optB88-vdW//r2SCAN+rVV10 predicts that the reaction Mo(cht)(CO)3 → Mo(cht)(CO)2* + CO* (Mo(cht)(CO)3 = tricarbonyl(cycloheptatriene)molybdenum) on bare cubic TaN(100), distorted (slab cell with a surface area of 1.54 nm²) (remark: not checked against measurements; a structure isn't fully relaxed; its electronic state is in doubt; the ideal slab's distortion is peculiar to this cell) has a reaction energy before product desorption, relative to the separated reactants, with the surface annealed of -2.73 eV.
HSE06-D3(BJ)//r2SCAN+rVV10 gives the reaction CHO2* + H2O → HCOOH + OH* at a full inhibitor layer of HCOOH (bound by HCOOH + OH* → CHO2* + H2O; 6.7 per nm²) on a-HfO2 with an OH site density of 6.7 sites/nm² (slab cell with a surface area of 1.19 nm²) (remark: r2SCAN+rVV10 missed its lab check on layers' densities and losses; one patch of a glass that a learned potential made) a reaction energy before product desorption, relative to the separated reactants of -0.24 eV, a ΔE_rxn (separated reactants → separated products) of 0.40 eV and an energy required to desorb the gaseous product of 0.65 eV.
ωB97M-V//r2SCAN+rVV10 gives the reaction [C7H5O2]* + Ru(EtCp)2 → EtCp* + [C7H5O2]Ru(EtCp) (Ru(EtCp)2 = bis(ethylcyclopentadienyl)ruthenium) at a full inhibitor layer of benzoic acid (bound by PhCOOH + OH* → C7H5O2* + H2O; 3.4 per nm²), less one molecule per cell, on amorphous SiO2 with 4.1 OH per nm² (1.45 nm² cell) (remark: not checked against measurements; one patch of a glass that a learned potential made; the slab has a lower form) a ΔE_rxn (separated reactants → separated products) of 3.16 eV.
optB88-vdW//r2SCAN+rVV10 predicts that the reaction C8H18O3P* + H2 → OctPO3H2 + H* at a full inhibitor layer of octylphosphonic acid (bound by OctPO3H2 → PC8H18O3* + ½ H2; 5.4 per nm²) on bare Cu(111) surface (slab cell with a surface area of 1.48 nm²) (remark: r2SCAN+rVV10 missed its lab check on layers' densities and losses) has a reaction energy before product desorption, relative to the separated reactants of 0.45 eV.
RPBE//r2SCAN+rVV10 predicts that the reaction C6H17N2Si* → CH2* + C5H15N2Si* at a full inhibitor layer of bis(dimethylamino)dimethylsilane (bound by SiMe2(NMe2)2 → SiC6H17N2* + ½ H2; 2.0 per nm²) on bare Mo(110) (1.54 nm² cell) (remark: r2SCAN+rVV10 missed its lab check on layers' densities and losses; the products may lie far above their lowest places) has an energy change of reaction, with the products still adsorbed of -0.16 eV.
optB88-vdW//r2SCAN+rVV10 gives the reaction Mo(CO)6 → Mo(CO)5* + CO* at a full inhibitor layer of 1,3-dimethylimidazol-2-ylidene (bound by IMe → C5H7N2* + ½ H2; 3.4 per nm²), less one molecule per cell, on clean TiN(100) surface (slab cell with a surface area of 1.78 nm²) (remark: not checked against measurements) a reaction energy before product desorption, relative to the separated reactants of -0.98 eV.
r2SCAN+rVV10 gives the reaction Al(iBu)3 → C12H26Al* + H* (by C-H scission; Al(iBu)3 = triisobutylaluminium) at a full inhibitor layer of butanethiol (bound by BuSH → C4H9S* + ½ H2; 5.7 per nm²), less one molecule per cell, on bare Ru(0001) surface (slab cell with a surface area of 1.57 nm²) (remark: not checked against measurements) a reaction energy before product desorption, relative to the separated reactants of -0.09 eV.
optB88-vdW//r2SCAN+rVV10 gives the reaction Mo(PhEt)(PhEt·H)* + H2 → MoH(PhEt)(PhEt·H)* + H* (with that H on an atom that held the fragment) on β-Si3N4(0001) with 6.0 OH and 6.0 NH per nm², carrying the product of O-H* + Mo(PhEt)2 → O-Mo(PhEt)(PhEt·H)* (slab cell with a surface area of 1.50 nm²) (remark: not checked against measurements; a product has no bond to the surface, and might desorb; other bonds change too; the reference surface relaxed to a lower form; the slab has a lower form; the surface rearranged as it relaxed) a reaction energy before product desorption, relative to the separated reactants of -0.47 eV.
HSE06-D3(BJ)//r2SCAN+rVV10 predicts that the reaction O-H* + MoO2Cl2 → O-MoO2Cl* + HCl at a full inhibitor layer of acetylacetone (enol) (bound by Hacac + OH* → C5H7O2* + H2O; 2.8 per nm²) on Co native oxide surface model: wurtzite CoO(0001), 5.7 OH/nm², all bridging (slab cell with a surface area of 1.40 nm²) (remark: not checked against measurements) has a ΔE_rxn (separated reactants → separated products) of -1.03 eV.
ωB97M-V//r2SCAN+rVV10 predicts that the reaction Si-H* + Ru(tmm)(CO)3 → Si-Ru(CO)3(tmm·H)* (Ru(tmm)(CO)3 = tricarbonyl(trimethylenemethane)ruthenium) on Si(110):H with one Si–H bond per top-layer atom (slab cell with a surface area of 1.25 nm²) (remark: not checked against measurements) has a reaction energy before product desorption, relative to the separated reactants of 0.18 eV.
rev-vdW-DF2//r2SCAN+rVV10 predicts that the reaction Ru(CO)3(tmm·H)* + H2 → RuH(CO)3(tmm·H)* + H* (with that H on an atom that held the fragment) on amorphous MoO3 with 4.1 OH per nm² (a model of molybdenum's native oxide), carrying the product of O-H* + Ru(tmm)(CO)3 → O-Ru(CO)3(tmm·H)* (slab cell with a surface area of 1.46 nm²) (remark: not checked against measurements; one patch of a glass that a learned potential made; the path was followed in a higher electronic state) has a reaction energy before product desorption, relative to the separated reactants of 0.86 eV.
optB88-vdW//r2SCAN+rVV10 gives the reaction [C5H14NSi]* + MoO2Cl2 → Cl* + [C5H14NSi]MoO2Cl* at a full inhibitor layer of (dimethylamino)trimethylsilane (bound by SiMe3(NMe2) → SiC5H14N* + ½ H2; 1.9 per nm²) on bare Ir(111) surface (slab cell with a surface area of 1.59 nm²) (remark: not checked against measurements) a reaction energy before product desorption, relative to the separated reactants of -0.10 eV.
optB88-vdW//r2SCAN+rVV10 gives the reaction HfCl4 → HfCl3* + Cl* at a full inhibitor layer of aniline (bound by aniline → C6H6N* + H*; 3.6 per nm²) on clean (111) face of CoSi2 exposing a Si-Co-Si triple layer (slab cell with a surface area of 1.10 nm²) (remark: not checked against measurements) a reaction energy before product desorption, relative to the separated reactants of -0.01 eV.
r2SCAN+rVV10 gives the reaction Mo(cht)(CO)3 → C10H7MoO3* + H* (by C-H scission; Mo(cht)(CO)3 = tricarbonyl(cycloheptatriene)molybdenum) at a full inhibitor layer of aniline (bound by aniline → C6H6N* + ½ H2; 2.7 per nm²) on bare W(110) (1.48 nm² cell) (remark: not checked against measurements) a reaction energy before product desorption, relative to the separated reactants of -0.04 eV.
optB88-vdW//r2SCAN+rVV10 gives the reaction Ru(EtCp)2 → C14H17Ru* + H* (by C-H scission; Ru(EtCp)2 = bis(ethylcyclopentadienyl)ruthenium) on H-covered Co(0001) (1 ML, fcc sites) (slab cell with a surface area of 0.84 nm²) (remark: not checked against measurements) a reaction energy before product desorption, relative to the separated reactants of 0.91 eV.
optB88-vdW//r2SCAN+rVV10 gives the reaction MoCl5 → MoCl4* + Cl* at a full inhibitor layer of aniline (bound by aniline + OH* → C6H6N* + H2O; 3.3 per nm²), less one molecule per cell, on hydroxylated hexagonal La2O3(0001) (10.0 OH/nm²) (slab cell with a surface area of 1.20 nm²) (remark: not checked against measurements; a product has no bond to the surface, and might desorb; a surface atom is drawn up, over an unknown barrier; other bonds change too; the slab has a lower form; the surface has many forms, and lower ones may exist) a reaction energy before product desorption, relative to the separated reactants of -3.55 eV.
r2SCAN+rVV10 gives the reaction [C5H7O2]* + Zr(NMe2)4 → NMe2* + [C5H7O2]Zr(NMe2)3* (Zr(NMe2)4 = tetrakis(dimethylamido)zirconium) at a full inhibitor layer of acetylacetone (enol) (bound by Hacac + OH* → C5H7O2* + H2O; 3.0 per nm²) on hydroxylated monoclinic ZrO2(-111) with 4.5 bridging OH nm⁻² (slab cell with a surface area of 1.33 nm²) (remark: not checked against measurements; other bonds change too) a reaction energy before product desorption, relative to the separated reactants of 1.59 eV.
r2SCAN+rVV10 predicts that the reaction O-H* + Ti(NMe2)4 → O-Ti(NMe2)3* + HNMe2 (Ti(NMe2)4 = tetrakis(dimethylamido)titanium) on Ru(0001) surface covered by disordered RuO2 with 3.8 OH/nm² (Ru native-oxide model) (slab cell with a surface area of 1.57 nm²) (remark: not checked against measurements; its electronic state is in doubt; one patch of a glass that a learned potential made) has a ΔE_rxn (separated reactants → separated products) of -2.55 eV and an energy required to desorb the gaseous product of 1.17 eV.
HSE06-D3(BJ)//r2SCAN+rVV10 gives the reaction [C2H3O2]* + MoO2(acac)2 → acac* + [C2H3O2]MoO2(acac)* (MoO2(acac)2 = bis(acetylacetonato)dioxomolybdenum) at a full inhibitor layer of acetic acid (bound by AcOH + OH* → C2H3O2* + H2O; 5.4 per nm²) on amorphous Al2O3 with 7.2 OH per nm² (1.11 nm² cell) (remark: not checked against measurements; one patch of a glass that a learned potential made; the reference layer relaxed to a lower form; the slab has a lower form) a reaction energy before product desorption, relative to the separated reactants of 0.50 eV.